Computed values

According to r2SCAN meta-GGA, Sr3Ag2Fe2O5S2 in I4/mmm has an average partial charge on silver by Bader partitioning of 0.31 e, an average partial charge on strontium by Bader partitioning of 1.59 e, an average partial charge on iron by Bader partitioning of 1.73 e, an average partial charge on oxygen by Bader partitioning of -1.34 e and an average partial charge on sulfur by Bader partitioning of -1.08 e. At the r2SCAN+rVV10 level, (C4H4N2)(C4H4O4) in P-1 shows an average partial charge on carbon by Bader partitioning of 0.69 e, an average partial charge on hydrogen by Bader partitioning of 0.26 e, an average partial charge on oxygen by Bader partitioning of -1.23 e and an average partial charge on nitrogen by Bader partitioning of -1.30 e. At the r2SCAN meta-GGA level, PuNi3-type ThFe3 shows an average partial charge on thorium by Bader partitioning of 1.17 e and an average partial charge on iron by Bader partitioning of -0.39 e. At the r2SCAN meta-GGA level, PdCuSi in P4/nmm shows an average partial charge on palladium by Bader partitioning of -0.37 e, an average partial charge on copper by Bader partitioning of 0.00 e and an average partial charge on silicon by Bader partitioning of 0.37 e.